Formula & Space group & Case & Functional & Remark & Surface energy [J/m²] \\
\hline
monoclinic La2ZnSi & P21/m & (010) surface, 8.2 Å film & vdW-DF3-opt1 & doubtful: it includes the strain energy of another functional's geometry & 1.1 \\
monoclinic AgSbS2 (silver antimony sulfide) & P2/c & (100) surface, 9.8 Å film & PBEsol & - & 0.2 \\
tetragonal ordered CuIn0.5Al0.5Te2 & I-42m & (100) surface, 9.1 Å film & r²SCAN & - & 0.6 \\
orthorhombic Sc2Pd2Ge3 & Cmcm & (010) surface, 8.8 Å film & PET-MAD-S 1.6 (machine-learned potential) & - & 1.0 \\
monoclinic Ni4Au2Sn7 & C2/m & (100) surface, 13.2 Å film & PBEsol & - & 1.0 \\
Mg3ZnO4 & P4/nmm & (100) surface, 4.5 Å film & PBEsol+D3(BJ) & doubtful: it includes the strain energy of another functional's geometry & 3.0 \\
tetragonal Ru4Ir4Co & I4/mmm & (110) surface, 11.3 Å film & PBEsol & - & 3.6 \\
tetragonal Zr4RuRh & P4/mmm & (101) surface, 6.2 Å film & PET-OMAD-S (machine-learned potential) & - & 1.9 \\
tetragonal MgPd8 & I4/mmm & (100) surface, 4.1 Å film & r²SCAN & - & 1.8 \\
PbCd3Se2Te2 & Amm2 & (010) surface, 5.0 Å film & MS-PBEl & doubtful: it includes the strain energy of another functional's geometry & 0.2 \\
trigonal GaB2P2Sb & P3m1 & (11-20) surface, 9.0 Å film & PET-MAD-S 1.6 (machine-learned potential) & - & 0.9 \\
tetragonal ordered PbSe0.5Te0.5 & I41/amd & (100) surface, 6.3 Å film & LDA & doubtful: it includes the strain energy of another functional's geometry & 0.3 \\
tetragonal Hf4FeSi & P4/mcc & (110) surface, 9.0 Å film & r²SCAN & - & 1.9 \\
tetragonal LaPd4Sn2 & P42/mnm & (100) surface, 4.0 Å film & MACE-MPA-0 (machine-learned potential) & - & 1.2 \\
orthorhombic LuAlO3 (LuAP) & Pnma & (001) surface, 10.2 Å film & LAK & doubtful: it includes the strain energy of another functional's geometry & 1.9 \\
monoclinic Ti3InN & C2/m & (010) surface, 6.2 Å film & r²SCAN & - & 1.7 \\